Simulation summary

surface reaction CH3C(CH)(CH3)NH2* + O* ⟶ CH3C(C)(CH3)NH2* + OH* on the W(110) slab | harmonic transition-state theory on r2SCAN+rVV10//rev-vdW-DF2 (remark: the same calculation in rev-vdW-DF2 missed its lab check on barriers) | log10 of the site-normalized forward rate constant in s⁻¹ at unit coverages, 200 °C: -0.7 | log10 of the site-normalized forward rate constant in s⁻¹ at unit coverages, 300 °C: 1.7 | log10 of the site-normalized forward rate constant in s⁻¹ at unit coverages, 400 °C: 3.4 | common logarithm of the rate constant of the back reaction in s⁻¹ per site, at 300 °C and unit coverages: 6.2
amorphous In-Zn oxide (In:Zn = 2:1), O atom (bonded to 4 In at 2.18 to 2.23 Å), defect-free, quenched sample 3 | DFT (r2SCAN) (remark: such values missed their lab check; a learned potential made the glass) | ¹⁷O NMR quadrupolar coupling parameter C_Q: -1.71 MHz | EFG asymmetry parameter η: 0.60